1. amorphous form of InGaZnO4, O atom (neighbours Zn at 1.94 Å (which has 4 O), Zn at 2.00 Å (5 O), Zn at 2.03 Å (5 O), In at 2.29 Å (6 O); 3.51 Å from the defect) at an O vacancy holding one H (charge -1; as H on metal; the missing O was bonded to 1 In, 1 Ga and 1 Zn; nearest metals Ga at 1.8 Å, Zn at 2.1 Å, In at 2.6 Å, Zn at 2.7 Å and Zn at 3.3 Å): r2SCAN meta-GGA (remark: not checked against measurements; a learned potential made the glass; it may ionize in a larger cell; metals trap two of the electrons, and in HSE06 such forms are almost never as stable as charge +1; includes a lasting rearrangement of the glass; without the cell's charged background, about 0.2 eV higher per unit of positive charge; with the core hole its sign may differ) O 1s BE shift (initial state only) vs. mean O BE of the defect-free film -0.94 eV, initial-state O 1s core-level binding energy shift relative to the same atom in the defect-free structure -0.77 eV